* single W adatom on Pd(1 ML, pseudomorphic)/Ru(0001): r2SCAN+rVV10 (remark: functionals disagree on its spin; the added element's arrangement is assumed) energy change on swapping places with a surface atom -3.694 eV
* one Ir adatom on the Cu(100) surface biaxially compressed by 1.5%: r2SCAN+rVV10 energy change on swapping places with a surface atom -1.195 eV
* Ru monomer on Mo(110) with a quarter of the first-layer atoms replaced by Sn: r2SCAN+rVV10 (remark: the added element's arrangement is assumed) energy change on swapping places with a surface atom -0.959 eV
* Mo monomer on Ta(110) with a quarter of the first-layer atoms replaced by In: r2SCAN+rVV10 (remark: the added element's arrangement is assumed) energy change on swapping places with a surface atom -1.874 eV
* a single Mo adatom on W(110) with Co in a quarter of its top layer: DFT-PBEsol (remark: the added element's arrangement is assumed) energy change on swapping places with a surface atom 0.347 eV
* Cu monomer on Al(110): r2SCAN+rVV10 (remark: the adatom is metastable, as it's lower once it enters or rearranges the surface) energy change on swapping places with a surface atom -0.168 eV
* Ru monomer on Co(0001) with a quarter of the first-layer atoms replaced by Ga: RPBE (remark: the added element's arrangement is assumed) energy change on swapping places with a surface atom -1.024 eV
* single Ir adatom on Ir(111) with 25% of the surface-layer atoms replaced by Pb: r2SCAN+rVV10 (remark: a lower site may have been missed; the adatom is metastable, as it's lower once it enters or rearranges the surface; the added element's arrangement is assumed) energy change on swapping places with a surface atom -2.849 eV
* a single Mo adatom on Au(100): r2SCAN+rVV10 (remark: the adatom is metastable, as it's lower once it enters or rearranges the surface; functionals disagree on its spin) energy change on swapping places with a surface atom -0.764 eV